DFT-r2SCAN gives Hf3N4 in P21/m a net magnetization of 0.0 Bohr magnetons per atom.

DFT-r2SCAN gives Tl2MgBr4 in I4/mmm a net magnetization of 0.0 Bohr magnetons per atom.

r2SCAN+rVV10 gives TlSrOBr in P21/m a net magnetization of 0.0 Bohr magnetons per atom.

DFT-r2SCAN predicts that Cs2KYF6 in Fm-3m has a net magnetization of 0.0 Bohr magnetons per atom.